DFT results

| formula | system | method | remark | result |
|---|---|---|---|---|
| 6-atom Mg nucleus on a W(110) substrate | lowest form found, unreacted with the surface | DFT-PBEsol | the same calculation in r2SCAN+rVV10 missed its lab check; a larger cell may hold a lower, longer shape | per-atom dissociation energy of the supported cluster into isolated adatoms 0.10 eV; E_(N−1) + E_1 − E_N (adsorbed clusters and isolated adatom) 0.19 eV; E_form per atom (vs. bulk metal) -0.66 eV; cohesive energy per atom of the adsorbed cluster, including its bonding to the surface, vs. free atoms (positive = bound) 2.38 eV; energy to split into supported clusters of 4 and 2 atoms 0.33 eV; energy to split into supported clusters of 3 and 3 atoms 0.34 eV |
| cluster of 4 In atoms on the 2×1-reconstructed Si(100) surface with one H adsorbed on each dimer atom | lowest form found, unreacted with the surface | r2SCAN+rVV10 | this method missed its lab check; rests on an intact structure that is metastable against reacting with the surface; the flat form isn't level | per-atom dissociation energy of the supported cluster into isolated adatoms 0.50 eV; E_(N−1) + E_1 − E_N (adsorbed clusters and isolated adatom) 0.74 eV; cohesive energy per atom of the adsorbed cluster, including its bonding to the surface, vs. free atoms (positive = bound) 1.60 eV; energy to split into supported clusters of 2 and 2 atoms 0.90 eV |
| a 6-atom Rh cluster on a free monolayer of MoS2, with one top S in 16 missing | lowest form found, unreacted with the surface | DFT-PBEsol | the same calculation in r2SCAN+rVV10 missed its lab check; each separated part has a vacancy of its own; rests on an intact structure that is metastable against reacting with the surface | per-atom dissociation energy of the supported cluster into isolated adatoms -0.44 eV; E_(N−1) + E_1 − E_N (adsorbed clusters and isolated adatom) -0.59 eV; energy to split into supported clusters of 4 and 2 atoms -0.57 eV; energy to split into supported clusters of 3 and 3 atoms -1.39 eV |
| Rh 6-atom cluster supported on TiN(111) with a complete O layer occupying the next layer of N sites | lowest form found, unreacted with the surface | DFT-PBEsol | the same calculation in r2SCAN+rVV10 missed its lab check; rests on an intact structure that is metastable against reacting with the surface; the program warned about an electronic state; an idealized termination | per-atom dissociation energy of the supported cluster into isolated adatoms 1.00 eV; E_(N−1) + E_1 − E_N (adsorbed clusters and isolated adatom) 1.43 eV; E_form per atom (vs. bulk metal) 2.39 eV; cohesive energy per atom of the adsorbed cluster, including its bonding to the surface, vs. free atoms (positive = bound) 4.28 eV; energy to split into supported clusters of 4 and 2 atoms 3.64 eV; energy to split into supported clusters of 3 and 3 atoms 3.62 eV |
| Rh_5 cluster on the clean wurtzite ZnO(10-10) surface | lowest form found, unreacted with the surface | rev-vdW-DF2 | the same calculation in r2SCAN+rVV10 missed its lab check; the flat form isn't level | per-atom dissociation energy of the supported cluster into isolated adatoms 1.59 eV; E_(N−1) + E_1 − E_N (adsorbed clusters and isolated adatom) 2.42 eV; E_form per atom (vs. bulk metal) 1.98 eV; cohesive energy per atom of the adsorbed cluster, including its bonding to the surface, vs. free atoms (positive = bound) 4.13 eV |
| a 6-atom Ir cluster on bare β-Si3N4(0001) | lowest form found, unreacted with the surface | r2SCAN+rVV10 | this method missed its lab check; the surface is metastable, as it has a lower form | per-atom dissociation energy of the supported cluster into isolated adatoms 0.26 eV; E_(N−1) + E_1 − E_N (adsorbed clusters and isolated adatom) 0.71 eV; E_form per atom (vs. bulk metal) 1.31 eV; cohesive energy per atom of the adsorbed cluster, including its bonding to the surface, vs. free atoms (positive = bound) 6.27 eV; energy to split into supported clusters of 4 and 2 atoms -0.24 eV; energy to split into supported clusters of 3 and 3 atoms -1.27 eV |
| adsorbed tungsten cluster of 6 atoms on clean ZrN(100) | lowest form found, unreacted with the surface | r2SCAN+rVV10 | this method missed its lab check; the program warned about an electronic state | per-atom dissociation energy of the supported cluster into isolated adatoms 2.01 eV; E_(N−1) + E_1 − E_N (adsorbed clusters and isolated adatom) 2.28 eV; E_form per atom (vs. bulk metal) 2.26 eV; cohesive energy per atom of the adsorbed cluster, including its bonding to the surface, vs. free atoms (positive = bound) 6.09 eV; energy to split into supported clusters of 4 and 2 atoms 2.79 eV; energy to split into supported clusters of 3 and 3 atoms 4.36 eV |
| a 2-atom Au cluster on Cu(100) | lowest form found, unreacted with the surface | r2SCAN+rVV10 | this method missed its lab check | per-atom dissociation energy of the supported cluster into isolated adatoms 0.07 eV; E_(N−1) + E_1 − E_N (adsorbed clusters and isolated adatom) 0.14 eV; E_form per atom (vs. bulk metal) -0.03 eV; cohesive energy per atom of the adsorbed cluster, including its bonding to the surface, vs. free atoms (positive = bound) 3.85 eV |
| 3-atom Ag cluster on the bare α-Al2O3(0001) surface | lowest form found, unreacted with the surface | DFT-PBEsol | the same calculation in r2SCAN+rVV10 missed its lab check; the flat form isn't level | per-atom dissociation energy of the supported cluster into isolated adatoms 1.04 eV; E_(N−1) + E_1 − E_N (adsorbed clusters and isolated adatom) 0.94 eV; E_form per atom (vs. bulk metal) 1.38 eV; cohesive energy per atom of the adsorbed cluster, including its bonding to the surface, vs. free atoms (positive = bound) 1.71 eV |
| Cu_6 on monolayer h-BN | lowest form found, unreacted with the surface | rev-vdW-DF2 | the same calculation in r2SCAN+rVV10 missed its lab check | per-atom dissociation energy of the supported cluster into isolated adatoms 1.67 eV; E_(N−1) + E_1 − E_N (adsorbed clusters and isolated adatom) 2.46 eV; E_form per atom (vs. bulk metal) 1.57 eV; cohesive energy per atom of the adsorbed cluster, including its bonding to the surface, vs. free atoms (positive = bound) 2.03 eV; energy to split into supported clusters of 4 and 2 atoms 1.98 eV; energy to split into supported clusters of 3 and 3 atoms 2.94 eV |
| cluster of 3 iridium atoms on the ruthenium (0001) surface with a quarter monolayer of oxygen ordered (2×2) in hcp hollow sites | lowest form found, including any reaction with the surface | RPBE | the same calculation in r2SCAN+rVV10 missed its lab check; it reacts with the surface, and a lower structure may well be missing | per-atom dissociation energy of the supported cluster into isolated adatoms 1.18 eV; E_form per atom (vs. bulk metal) 1.16 eV; cohesive energy per atom of the adsorbed cluster, including its bonding to the surface, vs. free atoms (positive = bound) 5.37 eV |
| cluster of 2 Al atoms on the clean Ta termination of θ-TaN(0001) | lowest form found, unreacted with the surface | DFT-PBEsol | the same calculation in r2SCAN+rVV10 missed its lab check | per-atom dissociation energy of the supported cluster into isolated adatoms 0.16 eV; E_(N−1) + E_1 − E_N (adsorbed clusters and isolated adatom) 0.33 eV; E_form per atom (vs. bulk metal) -0.43 eV; cohesive energy per atom of the adsorbed cluster, including its bonding to the surface, vs. free atoms (positive = bound) 4.24 eV |
| a 5-atom Ta cluster on bare TaC(100) | lowest form found, unreacted with the surface | DFT-PBEsol | the same calculation in r2SCAN+rVV10 missed its lab check | per-atom dissociation energy of the supported cluster into isolated adatoms 1.79 eV; E_(N−1) + E_1 − E_N (adsorbed clusters and isolated adatom) 1.40 eV; E_form per atom (vs. bulk metal) 1.37 eV; cohesive energy per atom of the adsorbed cluster, including its bonding to the surface, vs. free atoms (positive = bound) 7.56 eV |
| Au_3 adsorbed on pristine β-Mo2N(001) | lowest form found, unreacted with the surface | r2SCAN+rVV10 | this method missed its lab check; the slab's magnetism may be an artefact; the flat form isn't level | per-atom dissociation energy of the supported cluster into isolated adatoms -0.19 eV; E_(N−1) + E_1 − E_N (adsorbed clusters and isolated adatom) 1.20 eV; E_form per atom (vs. bulk metal) 0.02 eV; cohesive energy per atom of the adsorbed cluster, including its bonding to the surface, vs. free atoms (positive = bound) 3.80 eV |
| adsorbed silver cluster of 3 atoms on clean MgO(100) | lowest form found, unreacted with the surface | r2SCAN+rVV10 | this method missed its lab check | per-atom dissociation energy of the supported cluster into isolated adatoms 0.77 eV; E_(N−1) + E_1 − E_N (adsorbed clusters and isolated adatom) 0.89 eV; E_form per atom (vs. bulk metal) 1.65 eV; cohesive energy per atom of the adsorbed cluster, including its bonding to the surface, vs. free atoms (positive = bound) 1.52 eV |
| Mo_5 cluster on α-cristobalite SiO2(101) (2.4 OSiMe3/nm², 2.4 OH/nm²) | lowest form found, unreacted with the surface | rev-vdW-DF2 | the same calculation in r2SCAN+rVV10 missed its lab check; an atom lies within the surface; may include a change of the surface itself; rests on an intact structure that is metastable against reacting with the surface | per-atom dissociation energy of the supported cluster into isolated adatoms 3.19 eV; E_(N−1) + E_1 − E_N (adsorbed clusters and isolated adatom) 4.46 eV |